HSE12 gives NbTi5Si6 [Immm, No. 71] a mean density of states in a window of roughly ±0.4 eV centred on EF of 0.365 states/eV per atom.